Computed values

nickel interstitial embedded in the layer of an unsupported 2H-MoTe₂ monolayer | rev-vdW-DF2 | stable defect charge q (E_F = midgap) 0.00 e
CO adsorbed on N-terminated ε-TaN(10-11) | rev-vdW-DF2 | minimum adsorbate–surface C–Ta distance 2.05 Å | minimum adsorbate–surface O–Ta distance 2.15 Å | intra-adsorbate C–O bond length 1.35 Å
Si(111) with every top Si atom bearing a single F, etch step (*Si)3SiF + H(g) → (*Si)2SiHF + *Si• (H• breaking the Si-Si back bond), periodic surface cell, 1.15 nm² in area | HSE06-D3(BJ)//r2SCAN+rVV10 with a CCSD(T) cluster correction (remark: this method missed its lab check on barriers; semilocal DFT tends to lower or remove radicals' barriers; the saddle may be that of another motion) | reaction barrier with respect to the adsorbed reactant 0.04 eV | transition-state energy relative to the separated reactants 0.03 eV | highest overall barrier between any state and a later state on the energy profile 0.04 eV
non-crystalline Ga₂O₃, O atom (bonded to 3 Ga; 3.97 Å from the defect) at an O vacancy holding one H (charge +1; as H on metal; the missing O was bonded to 4 Ga; nearest metals Ga at 1.8 Å, Ga at 2.1 Å, Ga at 2.2 Å, Ga at 2.3 Å and Ga at 3.4 Å) | r²SCAN (remark: not checked against measurements; a learned potential made the glass; without the cell's charged background, about 0.2 eV higher per unit of positive charge; with the core hole its sign may differ) | initial-state ΔBE(O 1s) vs. the O mean in the defect-free film -0.42 eV | O 1s binding energy shift in the initial-state approximation, relative to the same atom without the defect 0.29 eV
glassy HfO₂, one N2 molecule, bottleneck geometry for a single cell: centre to nearest atom of the empty glass 1.59 Å, shortest guest–glass separation N···Hf 2.22 Å | r2SCAN+rVV10 (remark: not checked against measurements; a learned potential made the glass; bonds of the glass change; for the intact gas, which may also react with the glass; the gas only turns or shifts at the saddle; a lower path may be missing) | permeation activation energy E_P (maximum along the most favorable pathway through the glass, measured from the free gas) 4.71 eV | migration energy E_m (deepest site to the peak of the lowest-barrier path across the glass) 3.53 eV | ZPE correction to the permeation barrier 0.09 eV
an isolated pair of neutral Li and Ag atoms, lowest electronic state found, relative to the separate atoms | scalar-relativistic r2SCAN (remark: not checked against measurements) | pair interaction energy at an interatomic distance of 0.8 Å 68.97 eV | pair interaction energy at an interatomic distance of 0.9 Å 43.23 eV | pair interaction energy at an interatomic distance of 1 Å 27.05 eV | pair interaction energy at an interatomic distance of 1.1 Å 16.94 eV | pair interaction energy at an interatomic distance of 1.2 Å 10.59 eV | pair interaction energy at an interatomic distance of 1.3 Å 6.523 eV
amorphous In-Zn mixed oxide with a molar In-to-Zn ratio of 1:1, Zn atom (bonded to 4 O; 2.25 Å from the defect) at an O vacancy holding one H (charge -1; as H on metal; the missing O was bonded to 4 In; nearest metals In at 1.9 Å, In at 2.1 Å, In at 2.3 Å, In at 2.6 Å and Zn at 3.1 Å) | r²SCAN (remark: not checked against measurements; a learned potential made the glass; it may ionize in a larger cell; metals trap two of the electrons, and in HSE06 such forms are almost never as stable as charge +1; without the cell's charged background, about 0.2 eV higher per unit of positive charge; with the core hole its sign may differ) | initial-state ΔBE(Zn 1s) vs. the Zn mean in the defect-free film -0.04 eV | Zn 1s binding energy shift in the initial-state approximation, relative to the same atom without the defect 0.02 eV
S solute at the Σ5(210)[001] STGB in bcc Mo, areal solute density 1/0.89 nm⁻² | r²SCAN (remark: only its sign was checked against measurements) | solute-induced change in the work of separation per solute atom in the Rice-Wang model, lowest-energy site on either fracture surface (negative = embrittling) -2.31 eV | solute-induced change in work of separation, with the solute at its most stable site on either fracture surface -0.42 J/m^2
amorphous InGaZnO4 (cooled at 270 K/ps), O atom (bonded to 2 In and 2 Zn; 2.97 Å from the defect) at an O vacancy holding one H (charge +1; as H on metal; the missing O was bonded to 1 In and 2 Zn; nearest metals Zn at 1.8 Å, In at 2.2 Å, Zn at 2.3 Å, In at 2.8 Å and Ga at 3.1 Å) | HSE06 on r2SCAN geometries (remark: such values missed their lab check; a learned potential made the glass; includes a lasting rearrangement of the glass) | NQCC C_Q for ¹⁷O 1.97 MHz
fluorinated (0001)-oriented α-Al₂O₃ slab with 15.3 F atoms per nm² in bridging positions, surface Al atom (bonded to 2 F and 3 O, and to Si of the adsorbate; 0.7 Å below the adsorbate-free surface's top heavy atom) beside reacted SiH2 (turned into FH2Si (with F from the slab, on Al)), surface coverage 0.73 nm⁻² | PBEsol ΔSCF on r2SCAN+rVV10 geometries (remark: its lab check passed, but had no case like this; other products may be lower) | Al 2p3/2 BE shift from the substrate signal -0.36 eV
bare Ru(0001), reaction [C2H5O]* + Hf(NEtMe)4 → NEtMe* + [C2H5O]Hf(NEtMe)3 (Hf(NEtMe)4 = tetrakis(ethylmethylamido)hafnium) at a full inhibitor layer of ethanol (bound by EtOH → C2H5O* + ½ H2; 5.7 per nm²), less one molecule per cell,, 1.57 nm² cell, gas at 10 Pa | transition-state theory on r2SCAN+rVV10 (remark: not checked against measurements; an unconfirmed saddle; the separated products may be too high; the top may be a constrained point on the way into the layer; with estimated vibrations) | log₁₀ of the net reaction rate per surface site (s⁻¹) at 150 °C, side reactions ignored -13.5 | log₁₀ of the net reaction rate per surface site (s⁻¹) at 250 °C, side reactions ignored -12.3 | log₁₀ of the net reaction rate per surface site (s⁻¹) at 350 °C, side reactions ignored -11.4
CH₂ adsorbed on Si-terminated CoSi₂(111) precovered with 5.4 Cl per nm², slab area 1.12 × 10⁻¹⁴ cm² per cell | r2SCAN+rVV10//rev-vdW-DF2 (remark: the same calculation in rev-vdW-DF2 missed its lab check on clean surfaces; the surface itself rearranges; the layer rearranges into a lower form than its reference) | E_f (vs. CH₄(g), H₂(g)) 0.84 eV | change in adsorbate binding energy from the clean surface (positive = weakened, negative = strengthened) 0.08 eV
reaction of Rh(CH₂CHCH₂)* with H* forming Rh* and CH₃CHCH₂* on Rh(111) | r2SCAN+rVV10//rev-vdW-DF2 (remark: the same calculation in rev-vdW-DF2 missed its lab check; the saddle is only one stage's, and another may be higher; DFT didn't follow the whole path; the slab's lower magnetic state isn't used) | activation barrier from reactants adsorbed at infinite separation 0.74 eV
amorphous Si₃N₄ terminated with 4.3 F atoms and 4.3 NH groups per nm², etch step (*N)3SiF + HF(g) + HF(g) → (*N)2SiF2 + *NH + HF(g) (HF breaking the Si-N back bond, with a second HF as the proton's relay), fourfold-coordinated Si, initially 1.58 Å from F and 1.73/1.77/1.80 Å from its N neighbors, 1.80 Å bond dissociates, 1.16 nm² simulation cell | HSE06-D3(BJ)//r2SCAN+rVV10 (remark: one patch of a glass that a learned potential made; one site of one small amorphous model; the surface is metastable, as it has a lower form) | theoretical HOMO–LUMO gap of the thin slab before the step, including surface states 4.96 eV | highest occupied level of the slab relative to the vacuum level before reaction -6.93 eV | vacuum-aligned LUMO level of the starting slab -1.96 eV | theoretical E_g of the thin slab at the TS, surface states included 4.89 eV
substitutional Ti on the W site in amorphous W₃₆Si₁₄N₅₀, unweighted average over sites | r²SCAN (remark: not checked against measurements; a learned potential made the glass; some hops don't start from their lowest state; sites were chosen for an easy hop of the host's atom) | dopant–vacancy pair binding energy, adjacent W vacancy, positive if attractive 0.02 eV | barrier to jump into a neighbouring W vacancy 0.86 eV | ΔE_a vs W self-diffusion, vacancy hop (barrier difference − binding) -0.49 eV
CuAl₂ in I4/mcm, free-standing (101) nanofilm (thickness 1.12 nm), 18 atomic layers thick, Al surface and Cu subsurface layers on each side, 0.34 Å apart before relaxation | PBEsol on rescaled r2SCAN geometries (remark: not checked against measurements; partly reconstructed from the ideal cut) | excess energy with respect to bulk at 0 K 0.213 eV/atom | energy relative to bulk, normalised to the nominal surface area (T = 0 K) 1.33 J/m^2
D022 TaPd3 in I4/mmm, averaged over orientations, single crystal with fully diffuse surfaces | r2SCAN + SOC + a Boltzmann size-effect model (remark: not checked against measurements; its bulk resistivity comes from a calculation that missed its lab check) | electrical resistivity at T = 295 K for a square cross-section interconnect line with 5 nm width 41.9 micro-ohm cm | electrical resistivity at T = 295 K for a square cross-section interconnect line with 10 nm width 26.2 micro-ohm cm | electrical resistivity at T = 295 K for a square cross-section interconnect line with 20 nm width 18.1 micro-ohm cm | electrical resistivity at T = 295 K for a square cross-section interconnect line with 50 nm width 13.4 micro-ohm cm
amorphous indium gallium zinc oxide with an atomic ratio of In:Ga:Zn = 10:1:1, In atom (bonded to 6 O; 3.84 Å from the defect) at an O vacancy holding one H (charge -1; as H on metal; the missing O was bonded to 4 In; nearest metals In at 1.7 Å, In at 1.9 Å, In at 2.2 Å, In at 3.1 Å and In at 3.7 Å) | r²SCAN (remark: such values missed their lab check, which had only other elements; a learned potential made the glass; it may ionize in a larger cell; metals trap two of the electrons, and in HSE06 such forms are almost never as stable as charge +1) | quadrupole coupling constant C_Q of ¹¹⁵In -137 MHz | η_Q 0.89
CH₃O/RhAl(110) with mixed Al/Rh termination | RPBE//rev-vdW-DF2 (remark: the same calculation in rev-vdW-DF2 missed its lab check) | E_form (ref. CH₄(g), H₂O(g), H₂(g)) 1.06 eV
amorphous In-Zn oxide (In:Zn = 5:1), O atom (bonded to 4 In; 3.10 Å from the defect) at an O vacancy holding two H (charge +2; as one H on metal and a hydroxyl; the missing O was bonded to 4 In and 1 Zn; nearest metals Zn at 2.0 Å, In at 2.3 Å, In at 2.6 Å, In at 2.7 Å and In at 2.8 Å) | HSE06 on r2SCAN geometries (remark: such values missed their lab check; a learned potential made the glass) | NQCC C_Q for ¹⁷O -4.55 MHz
a-SiCN:H with 39 at.% H (modeled as Si₃₆N₂₂C₂₈H₅₄), reaction Si-H + H2 → Si-H + H2 of one molecule with one Si-H bond, at one 1.49 Å bond picked as typical, with the attacked Si bonded to 1 H, 1 N and 2 C, and the leaving H to 1 Si, in the product | r2SCAN+rVV10 (remark: the glass is a bond-switching model) | Si–H distance (attacked atom to the molecule's attacking atom) 1.49 Å
COH adsorbed on Ni(111) | rev-vdW-DF2 | net Bader charge of the adsorbate -0.26 e | Δφ on adsorption at 0.85 nm² per adsorbate -0.43 eV | largest harmonic frequency of the adsorbed species 3543 cm-1
alpha-quartz SiO₂ in P3₂21, vacancy-P pair (Va_O–P_Si), total magnetic moment 0 μB for q = +3 and 1 μB for q = +2, metastable configuration at q = +2 | HISS (remark: it has rearranged away from the named sites; the pair isn't bound at some charges; an unsure charge correction; the carrier changes its orbital on the way; such barriers missed their lab check, and real ones can be far lower) | classical barrier to hole trapping by the defect in charge state +2, from configuration-coordinate curves 0.60 eV | hole capture barrier from Marcus theory (initial charge state +2) 0.23 eV
rutile MgF₂, interstitial H atom, Δμ_i = 0 for all elements, relative to the elemental phases | rev-vdW-DF2 with HSE06 band edges (remark: not checked against measurements) | ΔH_f (E_F = E_VBM + E_g/2) 1.05 eV | q minimizing the formation energy E_f(q) at E_F = E_g/2 above the VBM 1 e